First-principles data

| formula | symmetry | case | functional | remark | result |
|---|---|---|---|---|---|
| reaction Si2H6* → 2 SiH3* on Ru(10-15) precovered with 2.4 Me-amd per nm² | - | 1.69 nm² cell, Me-amd: N,N'-dimethylacetamidinate | optB88-vdW//rev-vdW-DF2 | the same calculation in rev-vdW-DF2 missed its lab check on clean surfaces' barriers; an adsorbed state may be short-lived; the barrier may be far too high, as the path may not begin at the reactant's lowest pose; only an estimate, as no saddle converged | activation energy of the reverse reaction from the separately adsorbed products 1.29 eV |
| free-standing (101) slab of tetragonal (P42/nmc) HfO2 with 6 cation layers | - | indexed on a 3.6 × 3.6 × 5.2 Å cell, with 2 H2O taken up on each face, doped with 2 N for O and 1 O vacancy per 45 Å² cell, dopants in the middle layers | r2SCAN+rVV10 | not checked against measurements; sensitive to the arrangement of H; its sign can depend on which middle layer the dopants took | vacuum-level step of the doped film minus that of the undoped film (each as the originally higher-level face minus the other) 0.49 eV |
| zinc-blende boron nitride | - | complex of a beryllium substitutional on boron and a hydrogen interstitial, lowest-energy configuration for each charge state | HSE | the pair may not be bound; not checked against measurements | charge-state transition level (-2/0) referenced to the VBM 5.02 eV; d(E_T − E_V)/dp, 0/-2 level 8 meV/GPa; shift per unit pressure of the (0/-2) trap depth measured from the conduction band edge, E_C − E_T -5 meV/GPa |
| Al on In's site with added F near the interface of amorphous HfO2 on amorphous In2O3 | - | 0.3 Å into the amorphous In2O3 from interface 1 | HISS | one site in one model; its depth differs with its charge; not checked against measurements | E_bind of F (isolated-atom reference, positive = stable against loss of the atom), same charge 0 with and without the atom 1.88 eV |
| cubic Sc2O3 | Ia-3 | interstitial Mo | r2SCAN with HSE06 band edges | a lower state may be missing | zero-phonon energy for hole capture at a centre of charge +1 2.87 eV; E_rel (h⁺ capture at q = +1) 0.79 eV; mean phonon energy E_ph for capture of a hole by the +1 charge state 71 meV; lower bound on the HR factor for hole capture at charge +1 11.2; classical NMP hole-capture barrier (initial charge state +1) 1.37 eV; luminescence band width at 300 K for capture of a hole by the defect with charge +1 0.59 eV |
| substitutional rhenium on an tungsten site in a-W36Si14N50 | - | site average | r²SCAN | not checked against measurements; a learned potential made the glass; some hops don't start from their lowest state; the electronic state varies in some hops; sites were chosen for an easy hop of the host's atom | ΔE_a vs W self-diffusion, vacancy hop (barrier difference − binding) 0.41 eV |
| amorphous Ga-Zn oxide (Ga:Zn = 2:1) | - | O atom (bonded to 2 Ga and 1 Zn; 2.32 Å from the defect) at an O vacancy with one H 2.3 Å away (charge -1; as H on metal; the missing O was bonded to 2 Ga and 1 Zn; the metals nearest to the vacant site are Zn at 1.2 Å, Ga at 1.7 Å, Ga at 2.5 Å, Ga at 3.0 Å and Ga at 3.1 Å) | r²SCAN | such values missed their lab check; a learned potential made the glass; metals trap two of the electrons; the sign means little, as η is near 1 | C_Q(¹⁷O) 4.71 MHz; electric-field-gradient (EFG) asymmetry η 0.97 |
| α-SiO2(0001) (quartz) with 9.7 geminal Si–OH groups per nm² | - | Ti atom (bonded to 4 F, and to 2 O of the surface) of intact adsorbed TiF4, surface coverage 0.70 nm⁻² | r2SCAN+rVV10 | - | Ti-F bond length (min) 1.75 Å; longest Ti-F bond distance 1.85 Å; shortest Ti–O bond length to the surface 2.22 Å; d_max(Ti–O_surf) 2.26 Å; Δz above the uppermost heavy atom of the adsorbate-free surface 1.6 Å |
| Mo3Si (trimolybdenum silicide) | Pm-3n | chromium diffusing by the vacancy mechanism, Mo sublattice, paired with V_Mo, rich limits at the elemental references or the onset of spontaneous vacancy formation, other compounds not considered | r²SCAN | this method missed its lab check; diffusion in real samples may be far faster | activation energy of diffusion with equilibrium vacancies, Mo-rich 4.87 eV; activation energy of diffusion with equilibrium vacancies, Si-rich 4.43 eV |
| 2H-WS2 | P63/mmc | Nb on W's site next to a vacancy of W, 2H polytype, at the measured lattice, charge -1, atom: W with 6 S at 2.39 to 2.40 Å, 3.2 Å from the defect | HSE06 ΔSCF on r2SCAN geometries | such values missed their lab check, which had only other elements | W 4f XPS chemical shift relative to the defect-free host -0.46 eV |
| aqueous cleavage of the Si-Sb bond of SiH2(OH)-SbH2 (a cluster model of antimony-doped silicon) by acid hydrolysis with H3O⁺ | - | 3 additional explicit water molecules, 1 M etchant, associative mechanism | ωB97M-V/C-PCM//B3LYP-D4 | this method missed its lab check; the change with temperature is unreliable; probably too high, as the hydronium must stay beside the bond | log10 of the Eyring rate constant per bond (s⁻¹) at 80 °C and 1 M etchant -7.1; log10 of the Eyring rate constant per bond (s⁻¹) at 160 °C and 1 M etchant -4.9 |
| bare NiSi(010), in the setting Pnma, whose b is the shortest axis | - | surface Si atom (bonded to 4 Ni and Si, and to O of the adsorbate; level with the adsorbate-free surface's top heavy atom) beside intact adsorbed Cr(CO)6, coverage 0.89 per nm² | PBEsol ΔSCF on r2SCAN+rVV10 geometries | its lab check passed, but had no case like this; the thin slab distorts; the surface is metastable, as it has a lower form; at best metastable, as a reacted form is lower | Si 2p3/2 core-level binding energy relative to E_F (calibrated against one experimental peak) 99.92 eV; Si 2p3/2 CLS relative to the substrate component 0.16 eV |
| surface reaction SiH3CH3(ad) → CH3(ad) + SiH3(ad) on Si-terminated TaSi2(10-12) after deposition of 11.8 Si atoms/nm² | - | surface cell area 1.53 nm² | rev-vdW-DF2 | this method missed its lab check on clean surfaces' barriers | barrier height from the adsorbed reactant to the transition state 1.55 eV; activation energy of the reverse reaction from the separately adsorbed products 2.66 eV; saddle-point energy with respect to the gaseous reactant 1.14 eV |
| amorphous In-Ga-Zn-O (In:Ga:Zn = 1:4:1) | - | Ga atom (bonded to 4 O at 1.81 to 1.94 Å), no defects, quench #4 | HSE06 on r2SCAN geometries | such values missed their lab check; a learned potential made the glass | ⁷¹Ga NMR quadrupolar coupling parameter C_Q 20.0 MHz |
| MoC | P-6m2 | Ga on C's site | PBEsol on r2SCAN geometries | not checked against measurements | Ga impurity formation energy, referenced to bulk Ga and diamond 4.85 eV |
| Cu2O(111) (clean surface) | - | C atom (bonded to 2 H, O and C) of intact adsorbed EtOH, surface coverage 0.81 nm⁻² | r2SCAN on r2SCAN+rVV10 geometries | another termination may be more stable; the surface is metastable, as it has a lower form; includes a rearrangement of the slab | ground-state Bader charge of C 0.42 e |